Relaxed structures from a DFT study of SiH2(NHtBu)2 adsorbed on GaN(0001), with OH on three in four of the top Ga atoms and H2O on the rest

They can include metastable forms and reference structures, such as a clean host or a free molecule. Learned potentials proposed many of the starting structures, and made any amorphous part.

A slab (C8Ga48H46N50O12Si), relaxed in r2SCAN+rVV10 with the first 57 atoms held:
165
Lattice="11.0056 0 0 -5.5028 9.5311 0 0 0 36" pbc="T T F"
H 1.828 0.011 5
H -0.904 1.588 5.001
H 1.827 3.166 5.001
H 7.331 3.188 5
H 4.599 4.765 5.001
H 7.33 6.343 5
H 1.828 6.365 5.001
H -0.904 7.942 5.001
H 1.827 9.52 5.001
N 7.339 0.003 6.021
N 4.586 1.588 5.954
N 10.085 1.588 6.021
N 1.836 3.18 6.021
N 7.339 3.174 6.02
N -0.917 4.766 5.954
N 4.582 4.765 6.021
N -3.667 6.357 6.02
N 1.836 6.351 6.021
N -0.921 7.942 6.021
N 4.586 7.942 5.954
N -3.667 9.528 6.02
Ga 3.708 0.068 6.604
Ga 0.917 1.588 6.64
Ga 6.341 1.589 6.604
Ga 3.708 3.109 6.604
Ga -1.795 3.245 6.604
Ga 0.839 4.766 6.604
Ga 6.42 4.765 6.64
Ga -1.795 6.286 6.604
Ga 3.708 6.422 6.604
Ga 0.917 7.942 6.64
Ga 6.342 7.943 6.604
Ga 3.708 9.463 6.603
N 3.668 0 8.56
N 9.171 0 8.56
N 0.917 1.589 8.56
N 6.42 1.589 8.56
N -1.834 3.177 8.56
N 3.668 3.177 8.56
N 0.917 4.766 8.56
N 6.42 4.766 8.56
N -1.834 6.354 8.56
N 3.668 6.354 8.56
N -4.586 7.943 8.56
N 0.917 7.943 8.56
Ga 1.834 0 9.198
Ga 7.337 0 9.198
Ga -0.917 1.589 9.198
Ga 4.586 1.589 9.198
Ga 1.834 3.177 9.198
Ga 7.337 3.177 9.198
Ga -0.917 4.766 9.198
Ga 4.586 4.766 9.198
Ga -3.668 6.354 9.198
Ga 1.834 6.354 9.198
Ga -0.917 7.943 9.198
Ga 4.586 7.943 9.198
N -0.912 1.598 11.131
N 1.838 3.172 11.141
N 7.335 3.16 11.146
N -0.917 4.774 11.139
N 4.587 4.768 11.141
N 7.339 6.339 11.132
N 1.827 6.359 11.144
N -0.91 7.94 11.147
N 4.585 7.953 11.135
N -3.665 9.524 11.128
N 4.594 1.591 11.155
N 1.822 9.527 11.156
Ga 9.167 0.018 11.774
Ga 0.92 1.574 11.774
Ga 6.421 1.581 11.837
Ga -1.83 3.188 11.787
Ga 3.672 3.177 11.784
Ga 0.914 4.764 11.782
Ga 6.428 4.751 11.782
Ga -1.837 6.356 11.801
Ga 3.665 6.367 11.763
Ga -4.578 7.93 11.764
Ga 0.914 7.939 11.829
Ga -1.834 9.528 11.787
N 3.659 -0.001 13.716
N 9.179 0.033 13.707
N 0.933 1.565 13.703
N -1.825 3.197 13.717
N 3.671 3.197 13.75
N 6.422 4.732 13.716
N 0.921 4.753 13.725
N -1.854 6.356 13.743
N 3.677 6.384 13.707
N 6.428 7.917 13.695
N 6.416 1.569 13.825
N 0.914 7.923 13.794
Ga 1.824 3.163 14.298
Ga 4.599 4.788 14.283
Ga 4.603 7.974 14.262
Ga -0.898 1.617 14.354
Ga 4.554 1.579 14.399
Ga 7.366 3.17 14.403
Ga -0.913 4.777 14.391
Ga 1.85 6.329 14.388
Ga 7.319 6.338 14.383
Ga -0.948 7.946 14.401
Ga -3.669 9.508 14.365
Ga 1.863 9.503 14.437
O 4.169 1.629 16.206
O -0.64 1.833 16.167
O 1.867 2.873 16.219
O 7.714 3.394 16.204
O 4.595 5.047 16.2
O -0.658 5.055 16.188
O 2.196 6.024 16.175
O 6.978 6.219 16.2
O -1.151 8.204 16.209
O 4.66 8.2 16.181
O -3.975 9.371 16.185
O 2.357 9.39 16.206
H 2.686 2.295 16.401
H 1.019 2.393 16.439
H 3.704 5.488 16.409
H 5.387 5.637 16.401
H 3.819 8.734 16.391
H 5.516 8.707 16.382
H 4.199 0.72 16.546
H 9.607 2.334 16.506
H 7.362 5.372 16.491
H 1.465 5.529 16.574
H -3.321 8.756 16.553
H -1.346 4.635 16.717
H -1.025 7.364 16.67
H 7.123 2.919 16.804
H 1.728 9.117 16.905
H 9.187 0.922 17.988
H 0.362 6.657 18.011
H 6.437 2.04 18.223
H 0.446 0.849 18.308
H 2.777 7.181 18.325
H -0.404 3.24 18.457
H 0.039 9.221 18.451
N 0.995 9.144 18.784
N 8.886 1.15 18.929
C 0.175 6.869 19.064
Si 7.198 1.157 19.159
H -0.855 7.226 19.176
C 0.23 0.751 19.374
C 2.593 7.374 19.383
C -0.679 3.077 19.502
H 0.267 5.933 19.618
C 1.171 7.901 19.582
H 5.55 9.227 19.59
H -1.553 3.693 19.731
H 3.329 8.097 19.735
C 10.019 1.596 19.759
H 1.112 1.071 19.934
H 2.729 6.442 19.938
H 0.154 3.417 20.124
H 6.937 1.657 20.532
C 0.912 8.153 21.07
C 9.717 1.391 21.242
H -0.093 8.552 21.226
H 9.457 0.349 21.441
H 1.627 8.87 21.479
H 8.897 2.023 21.582
H 1.007 7.225 21.638
H -0.405 1.64 21.832

A slab (C8Ga48H46N50O12Si), relaxed in r2SCAN+rVV10 with the first 57 atoms held:
165
Lattice="11.0056 0 0 -5.5028 9.5311 0 0 0 36" pbc="T T F"
H 1.828 0.011 5
H -0.904 1.588 5.001
H 1.827 3.166 5.001
H 7.331 3.188 5
H 4.599 4.765 5.001
H 7.33 6.343 5
H 1.828 6.365 5.001
H -0.904 7.942 5.001
H 1.827 9.52 5.001
N 7.339 0.003 6.021
N 4.586 1.588 5.954
N 10.085 1.588 6.021
N 1.836 3.18 6.021
N 7.339 3.174 6.02
N -0.917 4.766 5.954
N 4.582 4.765 6.021
N -3.667 6.357 6.02
N 1.836 6.351 6.021
N -0.921 7.942 6.021
N 4.586 7.942 5.954
N -3.667 9.528 6.02
Ga 3.708 0.068 6.604
Ga 0.917 1.588 6.64
Ga 6.341 1.589 6.604
Ga 3.708 3.109 6.604
Ga -1.795 3.245 6.604
Ga 0.839 4.766 6.604
Ga 6.42 4.765 6.64
Ga -1.795 6.286 6.604
Ga 3.708 6.422 6.604
Ga 0.917 7.942 6.64
Ga 6.342 7.943 6.604
Ga 3.708 9.463 6.603
N 3.668 0 8.56
N 9.171 0 8.56
N 0.917 1.589 8.56
N 6.42 1.589 8.56
N -1.834 3.177 8.56
N 3.668 3.177 8.56
N 0.917 4.766 8.56
N 6.42 4.766 8.56
N -1.834 6.354 8.56
N 3.668 6.354 8.56
N -4.586 7.943 8.56
N 0.917 7.943 8.56
Ga 1.834 0 9.198
Ga 7.337 0 9.198
Ga -0.917 1.589 9.198
Ga 4.586 1.589 9.198
Ga 1.834 3.177 9.198
Ga 7.337 3.177 9.198
Ga -0.917 4.766 9.198
Ga 4.586 4.766 9.198
Ga -3.668 6.354 9.198
Ga 1.834 6.354 9.198
Ga -0.917 7.943 9.198
Ga 4.586 7.943 9.198
N -0.913 1.601 11.131
N 1.836 3.173 11.144
N 7.336 3.161 11.146
N -0.917 4.773 11.14
N 4.586 4.768 11.141
N 7.337 6.339 11.131
N 1.825 6.358 11.143
N -0.913 7.941 11.146
N 4.584 7.953 11.135
N -3.668 9.526 11.129
N 4.591 1.591 11.154
N 1.821 9.526 11.153
Ga 9.167 0.021 11.77
Ga 0.917 1.576 11.778
Ga 6.419 1.581 11.831
Ga -1.831 3.189 11.791
Ga 3.671 3.177 11.785
Ga 0.913 4.765 11.788
Ga 6.427 4.752 11.783
Ga -1.839 6.356 11.8
Ga 3.663 6.366 11.762
Ga -4.578 7.93 11.764
Ga 0.911 7.938 11.825
Ga -1.836 9.53 11.787
N 3.656 0.002 13.717
N 9.178 0.037 13.702
N 0.927 1.568 13.711
N -1.827 3.197 13.725
N 6.419 4.732 13.716
N 0.92 4.756 13.735
N -1.857 6.354 13.739
N 3.672 6.383 13.705
N 6.426 7.918 13.694
N 6.412 1.569 13.813
N 3.669 3.196 13.752
N 0.908 7.921 13.787
Ga 1.823 3.164 14.303
Ga 4.597 4.789 14.284
Ga 4.598 7.975 14.252
Ga -0.902 1.617 14.367
Ga 4.556 1.578 14.398
Ga 7.359 3.167 14.402
Ga -0.919 4.779 14.399
Ga 1.848 6.334 14.395
Ga 7.318 6.337 14.384
Ga -0.952 7.944 14.397
Ga -3.672 9.508 14.365
Ga 1.857 9.502 14.418
O 4.203 1.649 16.213
O -0.649 1.827 16.183
O 1.896 2.879 16.225
O 7.67 3.357 16.21
O -0.695 5.089 16.194
O 4.589 5.059 16.2
O 2.203 6.084 16.19
O 6.968 6.223 16.2
O -1.164 8.171 16.204
O 4.66 8.208 16.165
O -3.964 9.37 16.187
O 2.347 9.398 16.185
H 2.724 2.31 16.405
H 3.706 5.516 16.409
H 5.392 5.638 16.397
H 5.52 8.704 16.369
H 3.832 8.754 16.384
H 9.547 2.222 16.544
H 1.063 2.4 16.476
H 7.372 5.393 16.511
H -3.29 8.771 16.546
H 4.248 0.753 16.583
H 1.458 5.637 16.617
H -1.105 7.306 16.635
H -1.276 4.541 16.733
H 7.086 2.839 16.777
H 1.742 9.049 16.86
H 10.305 0.836 18.114
H 0.252 6.848 18.087
H 6.152 7.928 18.347
H 7.788 1.6 18.402
H 1.604 0.749 18.549
H 2.646 7.838 18.681
H -0.577 9.13 18.715
N 9.991 0.497 19.017
N 2.031 8.558 19.042
C 0.5 6.675 19.134
H 1.319 5.95 19.176
Si 8.313 0.554 19.321
C 5.85 7.986 19.393
H 4.956 7.371 19.525
C 1.326 0.748 19.607
H -0.366 6.234 19.632
C 0.904 7.986 19.803
C -0.267 8.967 19.75
C -5.434 9.434 19.818
H 1.149 1.778 19.923
H -4.354 7.552 19.998
H 2.167 0.346 20.176
H 5.506 0.399 20.19
H -1.119 8.574 20.31
H 7.988 0.997 20.702
H 2.142 7.02 21.3
C 1.292 7.707 21.261
C 5.18 9.451 21.294
H 4.284 8.851 21.472
H -0.519 0.938 21.633
H 0.461 7.253 21.806
H 1.572 8.628 21.774
H -5.02 9.031 21.898

A slab (C8Ga48H46N50O12Si), relaxed in r2SCAN+rVV10 with the first 57 atoms held:
165
Lattice="11.0056 0 0 -5.5028 9.5311 0 0 0 36" pbc="T T F"
H 1.828 0.011 5
H -0.904 1.588 5.001
H 1.827 3.166 5.001
H 7.331 3.188 5
H 4.599 4.765 5.001
H 7.33 6.343 5
H 1.828 6.365 5.001
H -0.904 7.942 5.001
H 1.827 9.52 5.001
N 7.339 0.003 6.021
N 4.586 1.588 5.954
N 10.085 1.588 6.021
N 1.836 3.18 6.021
N 7.339 3.174 6.02
N -0.917 4.766 5.954
N 4.582 4.765 6.021
N -3.667 6.357 6.02
N 1.836 6.351 6.021
N -0.921 7.942 6.021
N 4.586 7.942 5.954
N -3.667 9.528 6.02
Ga 3.708 0.068 6.604
Ga 0.917 1.588 6.64
Ga 6.341 1.589 6.604
Ga 3.708 3.109 6.604
Ga -1.795 3.245 6.604
Ga 0.839 4.766 6.604
Ga 6.42 4.765 6.64
Ga -1.795 6.286 6.604
Ga 3.708 6.422 6.604
Ga 0.917 7.942 6.64
Ga 6.342 7.943 6.604
Ga 3.708 9.463 6.603
N 3.668 0 8.56
N 9.171 0 8.56
N 0.917 1.589 8.56
N 6.42 1.589 8.56
N -1.834 3.177 8.56
N 3.668 3.177 8.56
N 0.917 4.766 8.56
N 6.42 4.766 8.56
N -1.834 6.354 8.56
N 3.668 6.354 8.56
N -4.586 7.943 8.56
N 0.917 7.943 8.56
Ga 1.834 0 9.198
Ga 7.337 0 9.198
Ga -0.917 1.589 9.198
Ga 4.586 1.589 9.198
Ga 1.834 3.177 9.198
Ga 7.337 3.177 9.198
Ga -0.917 4.766 9.198
Ga 4.586 4.766 9.198
Ga -3.668 6.354 9.198
Ga 1.834 6.354 9.198
Ga -0.917 7.943 9.198
Ga 4.586 7.943 9.198
N -0.914 1.603 11.133
N 4.586 1.591 11.15
N 1.836 3.173 11.145
N 7.335 3.163 11.142
N -0.916 4.775 11.144
N 4.587 4.77 11.142
N 7.34 6.343 11.133
N 1.827 6.353 11.143
N -0.912 7.944 11.145
N 4.584 7.955 11.136
N -3.669 9.526 11.132
N 1.826 9.524 11.146
Ga 9.168 0.022 11.774
Ga 0.917 1.576 11.781
Ga 6.416 1.577 11.814
Ga -1.835 3.191 11.792
Ga 3.672 3.179 11.784
Ga 0.913 4.762 11.794
Ga 6.429 4.754 11.78
Ga -1.836 6.361 11.801
Ga 3.664 6.368 11.766
Ga -4.58 7.932 11.769
Ga 0.915 7.937 11.816
Ga -1.838 9.53 11.79
N 3.654 0.001 13.724
N 9.179 0.043 13.711
N 0.926 1.568 13.715
N -1.838 3.205 13.728
N 0.919 4.747 13.749
N 6.425 4.738 13.713
N -1.849 6.367 13.744
N 3.676 6.386 13.71
N 6.422 7.918 13.703
N 6.409 1.557 13.775
N 3.675 3.199 13.752
N 0.919 7.918 13.768
Ga 1.831 3.156 14.305
Ga 4.603 4.794 14.284
Ga 4.596 7.981 14.269
Ga -0.906 1.63 14.37
Ga 4.566 1.577 14.386
Ga 7.345 3.155 14.388
Ga -0.93 4.784 14.402
Ga 1.848 6.333 14.393
Ga 7.327 6.337 14.378
Ga -0.932 7.952 14.397
Ga -3.674 9.507 14.375
Ga 1.855 9.505 14.403
O 4.279 1.667 16.214
O -0.617 1.865 16.168
O 1.938 2.854 16.229
O 7.459 3.133 16.214
O 4.652 5.074 16.195
O -0.88 5.168 16.192
O 2.233 6.13 16.186
O 6.984 6.267 16.199
O -0.994 8.223 16.209
O 4.659 8.239 16.19
O -3.962 9.39 16.198
O 2.24 9.364 16.203
H 2.791 2.321 16.404
H 3.805 5.556 16.438
H 5.496 5.612 16.39
H 3.823 8.745 16.426
H 5.508 8.759 16.391
H 1.139 2.333 16.499
H 4.319 0.767 16.578
H 9.565 2.044 16.642
H 6.737 2.607 16.581
H 7.566 5.612 16.612
H -3.347 8.741 16.571
H 1.496 5.725 16.66
H -0.941 7.376 16.674
H 1.57 8.858 16.679
H -0.733 4.401 16.76
H 8.223 3.473 18.094
H 5.788 3.756 18.231
H -2.092 6.266 18.284
H -0.277 3.824 18.439
H 6.788 1.403 18.474
H 0.422 6.455 18.453
H -2.249 7.942 18.823
H 0.266 8.145 18.967
N 8.346 3.514 19.101
C -2.18 6.906 19.165
C 5.938 3.905 19.302
C 0.303 7.11 19.32
C 6.879 1.598 19.547
H 6.104 4.97 19.477
Si -1.102 3.877 19.687
H -3.104 6.641 19.681
C 7.13 3.089 19.81
H 5.018 3.607 19.811
H 7.712 1 19.923
H 5.959 1.262 20.034
H 1.184 6.993 19.955
C -0.974 6.738 20.085
H -0.558 2.879 20.647
N -0.912 5.347 20.56
H -1.18 8.697 20.992
C 7.299 3.319 21.31
C -1.127 7.651 21.3
H -0.331 5.26 21.383
H 7.481 4.373 21.523
H 8.135 2.739 21.707
H 6.396 3.006 21.837
H -2.035 7.402 21.851
H -0.273 7.543 21.974

A slab (C8Ga48H46N50O12Si), relaxed in r2SCAN+rVV10 with the first 57 atoms held:
165
Lattice="11.0056 0 0 -5.5028 9.5311 0 0 0 36" pbc="T T F"
H 1.828 0.011 5
H -0.904 1.588 5.001
H 1.827 3.166 5.001
H 7.331 3.188 5
H 4.599 4.765 5.001
H 7.33 6.343 5
H 1.828 6.365 5.001
H -0.904 7.942 5.001
H 1.827 9.52 5.001
N 7.339 0.003 6.021
N 4.586 1.588 5.954
N 10.085 1.588 6.021
N 1.836 3.18 6.021
N 7.339 3.174 6.02
N -0.917 4.766 5.954
N 4.582 4.765 6.021
N -3.667 6.357 6.02
N 1.836 6.351 6.021
N -0.921 7.942 6.021
N 4.586 7.942 5.954
N -3.667 9.528 6.02
Ga 3.708 0.068 6.604
Ga 0.917 1.588 6.64
Ga 6.341 1.589 6.604
Ga 3.708 3.109 6.604
Ga -1.795 3.245 6.604
Ga 0.839 4.766 6.604
Ga 6.42 4.765 6.64
Ga -1.795 6.286 6.604
Ga 3.708 6.422 6.604
Ga 0.917 7.942 6.64
Ga 6.342 7.943 6.604
Ga 3.708 9.463 6.603
N 3.668 0 8.56
N 9.171 0 8.56
N 0.917 1.589 8.56
N 6.42 1.589 8.56
N -1.834 3.177 8.56
N 3.668 3.177 8.56
N 0.917 4.766 8.56
N 6.42 4.766 8.56
N -1.834 6.354 8.56
N 3.668 6.354 8.56
N -4.586 7.943 8.56
N 0.917 7.943 8.56
Ga 1.834 0 9.198
Ga 7.337 0 9.198
Ga -0.917 1.589 9.198
Ga 4.586 1.589 9.198
Ga 1.834 3.177 9.198
Ga 7.337 3.177 9.198
Ga -0.917 4.766 9.198
Ga 4.586 4.766 9.198
Ga -3.668 6.354 9.198
Ga 1.834 6.354 9.198
Ga -0.917 7.943 9.198
Ga 4.586 7.943 9.198
N -0.913 1.601 11.132
N 1.835 3.173 11.142
N 7.336 3.163 11.145
N -0.918 4.776 11.142
N 4.588 4.77 11.141
N 7.338 6.341 11.135
N 1.828 6.356 11.14
N -0.913 7.941 11.145
N 4.584 7.955 11.136
N -3.668 9.525 11.13
N 4.59 1.59 11.154
N 1.824 9.529 11.15
Ga 9.168 0.021 11.773
Ga 0.918 1.576 11.777
Ga 6.419 1.583 11.826
Ga -1.831 3.19 11.792
Ga 3.671 3.179 11.78
Ga 0.912 4.766 11.785
Ga 6.428 4.752 11.786
Ga -1.839 6.359 11.805
Ga 3.664 6.368 11.764
Ga 0.914 7.938 11.815
Ga 6.425 7.931 11.77
Ga -1.837 9.527 11.789
N 9.178 0.04 13.707
N 0.93 1.567 13.708
N -1.827 3.201 13.726
N 3.67 3.198 13.743
N 6.42 4.732 13.722
N 0.919 4.756 13.731
N -1.856 6.363 13.75
N 3.673 6.385 13.708
N 6.421 7.918 13.704
N -1.848 9.527 13.722
N 6.413 1.57 13.804
N 0.918 7.922 13.765
Ga 1.823 3.165 14.294
Ga 4.595 4.79 14.283
Ga 4.594 7.979 14.266
Ga -0.898 1.622 14.367
Ga 4.557 1.577 14.382
Ga 7.36 3.164 14.404
Ga -0.918 4.781 14.401
Ga 1.846 6.336 14.389
Ga 7.316 6.338 14.39
Ga -0.932 7.946 14.401
Ga -3.673 9.507 14.372
Ga 1.856 9.504 14.406
O 4.202 1.671 16.198
O -0.65 1.801 16.179
O 1.936 2.884 16.209
O 7.67 3.309 16.218
O -0.689 5.09 16.194
O 4.56 5.064 16.2
O 2.18 6.099 16.189
O 6.954 6.234 16.203
O -0.969 8.235 16.207
O 4.629 8.216 16.19
O -3.998 9.397 16.189
O 2.246 9.378 16.204
H 2.778 2.31 16.363
H 3.673 5.523 16.405
H 5.359 5.641 16.408
H 3.798 8.738 16.419
H 5.478 8.729 16.394
H 1.123 2.396 16.493
H 7.377 5.427 16.54
H 4.252 0.783 16.593
H 9.543 2.171 16.555
H 1.434 5.648 16.612
H -3.347 8.828 16.625
H -1.28 4.558 16.737
H -0.935 7.396 16.686
H 1.554 8.918 16.695
H 7.04 2.83 16.768
H 5.97 1.078 18.033
H 0.758 0.873 18.242
H 0.04 3.459 18.192
H 5.606 3.589 18.215
H -2.472 9.154 18.517
H 3.618 2.638 18.565
H 9.508 1.475 18.725
C 6.02 1.005 19.122
N 1.123 1.152 19.144
C 0.33 3.489 19.244
C 5.757 3.482 19.294
H 1.352 3.868 19.303
H 5.625 0.028 19.414
H 7.07 1.046 19.421
N 3.788 2.077 19.391
Si 2.735 0.714 19.497
H 6.825 3.57 19.506
C 9.816 1.572 19.77
C 5.213 2.138 19.771
H -0.331 4.191 19.761
H 5.236 4.306 19.786
C 0.247 2.088 19.862
H 9.732 0.589 20.239
H 9.126 2.258 20.267
H 2.923 0.137 20.852
C 5.337 2.048 21.292
C 0.673 2.157 21.326
H 1.702 2.514 21.416
H 6.383 2.141 21.595
H 4.964 1.092 21.662
H 0.603 1.175 21.798
H 4.763 2.847 21.764
H 0.03 2.85 21.871

A slab (C8Ga48H46N50O12Si), relaxed in r2SCAN+rVV10 with the first 57 atoms held:
165
Lattice="11.0056 0 0 -5.5028 9.5311 0 0 0 36" pbc="T T F"
H 1.828 0.011 5
H -0.904 1.588 5.001
H 1.827 3.166 5.001
H 7.331 3.188 5
H 4.599 4.765 5.001
H 7.33 6.343 5
H 1.828 6.365 5.001
H -0.904 7.942 5.001
H 1.827 9.52 5.001
N 7.339 0.003 6.021
N 4.586 1.588 5.954
N 10.085 1.588 6.021
N 1.836 3.18 6.021
N 7.339 3.174 6.02
N -0.917 4.766 5.954
N 4.582 4.765 6.021
N -3.667 6.357 6.02
N 1.836 6.351 6.021
N -0.921 7.942 6.021
N 4.586 7.942 5.954
N -3.667 9.528 6.02
Ga 3.708 0.068 6.604
Ga 0.917 1.588 6.64
Ga 6.341 1.589 6.604
Ga 3.708 3.109 6.604
Ga -1.795 3.245 6.604
Ga 0.839 4.766 6.604
Ga 6.42 4.765 6.64
Ga -1.795 6.286 6.604
Ga 3.708 6.422 6.604
Ga 0.917 7.942 6.64
Ga 6.342 7.943 6.604
Ga 3.708 9.463 6.603
N 3.668 0 8.56
N 9.171 0 8.56
N 0.917 1.589 8.56
N 6.42 1.589 8.56
N -1.834 3.177 8.56
N 3.668 3.177 8.56
N 0.917 4.766 8.56
N 6.42 4.766 8.56
N -1.834 6.354 8.56
N 3.668 6.354 8.56
N -4.586 7.943 8.56
N 0.917 7.943 8.56
Ga 1.834 0 9.198
Ga 7.337 0 9.198
Ga -0.917 1.589 9.198
Ga 4.586 1.589 9.198
Ga 1.834 3.177 9.198
Ga 7.337 3.177 9.198
Ga -0.917 4.766 9.198
Ga 4.586 4.766 9.198
Ga -3.668 6.354 9.198
Ga 1.834 6.354 9.198
Ga -0.917 7.943 9.198
Ga 4.586 7.943 9.198
N -0.908 1.592 11.145
N 7.336 6.347 11.149
N 4.581 1.588 11.17
N 1.832 3.179 11.165
N 7.33 3.164 11.158
N -0.921 4.77 11.166
N 4.589 4.769 11.162
N 1.828 6.361 11.169
N -0.902 7.947 11.171
N 4.579 7.95 11.155
N -3.653 9.528 11.151
N 1.82 9.529 11.172
Ga 9.162 0.018 11.767
Ga 0.924 1.575 11.772
Ga 6.404 1.584 11.822
Ga 3.672 3.177 11.787
Ga 9.167 3.17 11.768
Ga 0.915 4.772 11.785
Ga 6.428 4.755 11.779
Ga -1.838 6.368 11.779
Ga 3.664 6.36 11.775
Ga -4.584 7.943 11.751
Ga 0.923 7.942 11.838
Ga -1.824 9.529 11.815
N 9.173 0.039 13.731
N 0.938 1.559 13.732
N 9.167 3.168 13.734
N 6.414 7.939 13.704
N 6.387 1.587 13.83
N 3.665 3.196 13.781
N 6.434 4.747 13.751
N 0.902 4.769 13.796
N -1.85 6.373 13.753
N 3.676 6.372 13.762
N -1.822 9.517 13.804
N 0.943 7.93 13.856
Ga 4.591 7.98 14.246
Ga 1.821 3.161 14.281
Ga -0.951 4.768 14.271
Ga 4.606 4.777 14.304
Ga 7.314 6.356 14.337
Ga 7.353 0.018 14.402
Ga -0.887 1.607 14.357
Ga 7.343 3.166 14.381
Ga 1.86 6.33 14.438
Ga -0.91 7.932 14.422
Ga -3.664 9.493 14.364
Ga 4.547 1.59 14.463
O -0.566 1.783 16.208
O -1.271 4.79 16.246
O 7.009 6.314 16.192
O 4.633 8.33 16.228
O -3.873 9.164 16.209
O 7.671 0.121 16.277
O 3.984 1.603 16.285
O 1.733 2.993 16.263
O 7.711 3.168 16.266
O 4.761 5.089 16.272
O 2.149 6.029 16.306
O -0.941 7.561 16.27
H 0.863 2.475 16.42
H -2.117 4.233 16.389
H -1.484 5.728 16.45
H 5.6 5.687 16.379
H 5.492 8.818 16.421
H 3.877 8.948 16.404
H 7.649 1.067 16.508
H 2.553 2.432 16.465
H 1.778 5.158 16.521
H 3.935 5.581 16.515
H -3.891 7.237 16.487
H 2.248 0.167 16.725
H 9.689 2.198 16.654
H 6.956 3.482 16.785
H 4.625 2.026 16.874
H 1.392 8.722 17.427
H 1.455 7.115 17.494
Si -0.779 7.877 17.825
N 1.051 7.923 18.034
H 7.31 5.427 18.302
H -1.276 9.185 18.269
H 3.704 7.719 18.521
H -3.724 7.955 18.62
H -0.899 5.745 18.744
H 3.245 9.421 18.672
N -1.347 6.648 18.857
C 3.183 8.442 19.151
C 7.668 5.307 19.325
H 8.283 4.402 19.373
H 2.177 5.904 19.424
C 1.734 8.024 19.384
C -3.389 7.782 19.646
H 6.502 0.508 19.709
C -2.522 6.531 19.745
H 6.811 5.165 19.988
H -2.853 8.671 19.987
C 1.709 6.659 20.062
H 3.701 8.498 20.11
C 1.017 9.074 20.223
H 0.693 6.348 20.294
H -4.274 7.66 20.273
H -0.011 8.779 20.441
H 2.276 6.709 20.993
C -2.048 6.351 21.192
H 1.542 9.203 21.171
H -1.426 5.457 21.283
H -1.461 7.212 21.518
H -2.9 6.239 21.867

The free adsorbate (C8H22N2Si), relaxed in r2SCAN+rVV10:
33
C8H22N2Si
Si -0.904 0.974 -0.708
H -1.315 1.82 -1.865
H -1.321 1.666 0.538
C -3.057 -2.445 -0.431
C -1.714 -1.743 -0.233
C -0.578 -2.656 -0.709
C -1.521 -1.414 1.246
N -1.726 -0.493 -1.006
H -3.088 -3.386 0.121
H -3.874 -1.809 -0.086
H -3.22 -2.672 -1.488
H 0.384 -2.165 -0.554
H -0.576 -3.604 -0.164
H -0.687 -2.875 -1.774
H -1.514 -2.332 1.836
H -2.326 -0.773 1.607
H -0.569 -0.903 1.41
H -2.174 -0.59 -1.904
C 1.607 3.048 -0.213
C 1.758 1.575 0.186
C 1.539 1.424 1.694
C 3.161 1.092 -0.17
N 0.791 0.726 -0.536
H 1.75 3.167 -1.289
H 0.611 3.416 0.041
H 2.337 3.674 0.305
H 0.528 1.72 1.973
H 1.686 0.384 1.993
H 2.241 2.049 2.25
H 3.347 1.204 -1.241
H 3.282 0.04 0.096
H 3.916 1.67 0.365
H 1.228 0.21 -1.287
